{"formula": "amorphous GaZnO_x (Ga/Zn = 1/2)", "case": "Zn atom (bonded to 4 O; 3.56 Å from the defect) at an O vacancy holding one H (charge +1; as H on metal; the missing O was bonded to 2 Ga and 1 Zn; nearest metals Ga at 1.7 Å, Zn at 2.9 Å, Ga at 3.0 Å, Zn at 3.4 Å and Zn at 3.4 Å)", "xc": "LAK on r2SCAN geometries", "remark": "such values missed their lab check; a learned potential made the glass; the sign means little, as η is near 1", "⁶⁷Zn NQCC (C_Q) [MHz]": 18.1}
{"formula": "amorphous indium gallium zinc oxide with an atomic ratio of In:Ga:Zn = 3:2:1", "case": "O atom (bonded to 3 In; 3.08 Å from the defect) at interstitial H (charge +1; as a hydroxyl; nearest metals In at 2.6 Å, Ga at 2.6 Å, In at 2.8 Å, In at 3.1 Å and In at 3.1 Å)", "xc": "HSE06 on r2SCAN geometries", "remark": "such values missed their lab check; a learned potential made the glass; includes a lasting rearrangement of the glass", "¹⁷O quadrupolar coupling constant C_Q [MHz]": 2.34}